1. intermetallic V₈Mo (I4/mmm), (101) facet, 8.5 Å thin film: r2SCAN+SOC electronic density of states near the Fermi level (within about 0.2 eV) 1.352 states/eV per atom
2. Pd6AuZn2, (010) film, about 11 Å thick ({001} on the underlying tetragonal axes), with Ni for the outermost Pd: HISS electronic density of states near the Fermi level (within about 0.2 eV) 0.268 states/eV per atom, spin polarisation of the electronic states near the Fermi level -5.39 %, maximum local spin moment 0.998 μB
3. oP10-chromium tetraboride: r²SCAN electronic density of states near the Fermi level (within about 0.2 eV) 0.077 states/eV per atom
4. intermetallic Sc₄Au₂AgGa (R3̄m), (112̄0) facet, 7.1 Å thin film: HSE06 electronic density of states near the Fermi level (within about 0.2 eV) 0.495 states/eV per atom
5. calcium cobalt antimonide (CaCo₂Sb₂) (I4/mmm): r²SCAN electronic density of states near the Fermi level (within about 0.2 eV) 0.468 states/eV per atom, spin polarisation of the electronic states near the Fermi level -3.27 %, maximum local spin moment 0.975 μB
6. calcium iron nickel silicide (CaFeNiSi₂) (I4̄m2), (100) facet, 11.6 Å thin film: r²SCAN (remark: doubtful) electronic density of states near the Fermi level (within about 0.2 eV) 0.467 states/eV per atom, spin polarisation of the electronic states near the Fermi level 17.16 %, maximum local spin moment 2.478 μB
7. intermetallic Zr₂AuZn (P4/mmm), (110) facet, 8.7 Å thin film: rev-vdW-DF2 electronic density of states near the Fermi level (within about 0.2 eV) 1.200 states/eV per atom
8. intermetallic Nb₂Ni (I4/mcm), (101) facet, 11.4 Å thin film: LDA electronic density of states near the Fermi level (within about 0.2 eV) 1.196 states/eV per atom
9. intermetallic MnCo₅Ga₄ (P4/mmm), (110) facet, 8.0 Å thin film: r2SCAN+rVV10 (remark: doubtful) electronic density of states near the Fermi level (within about 0.2 eV) 0.495 states/eV per atom, spin polarisation of the electronic states near the Fermi level -6.52 %, maximum local spin moment 3.677 μB
10. RuO2 (C2/m): TASK electronic density of states near the Fermi level (within about 0.2 eV) 0.482 states/eV per atom
11. titanium vanadium nitride (Ti₃V₂N₄) (C2/m): r²SCAN electronic density of states near the Fermi level (within about 0.2 eV) 0.275 states/eV per atom
12. MgScNiCu (F-43m), (110) surface, 4.4 Å film: LDA electronic density of states near the Fermi level (within about 0.2 eV) 0.819 states/eV per atom
13. intermetallic Sc₅Co₂ (C2/c), (110) facet, 10.8 Å thin film: LDA electronic density of states near the Fermi level (within about 0.2 eV) 1.103 states/eV per atom
14. intermetallic MgHf₂In₃ (P4/mmm): GGA-PBEsol electronic density of states near the Fermi level (within about 0.2 eV) 0.469 states/eV per atom
15. Sr6N2OF3 (C2/m), (010) surface, 11.1 Å film: LDA (remark: doubtful: the average over energy may be far from the value at the Fermi level itself, and can even change the other way) electronic density of states near the Fermi level (within about 0.2 eV) 0.188 states/eV per atom
16. RuBiO4 (P21/c), (001) surface, 11.0 Å film: GGA-PBEsol electronic density of states near the Fermi level (within about 0.2 eV) 0.507 states/eV per atom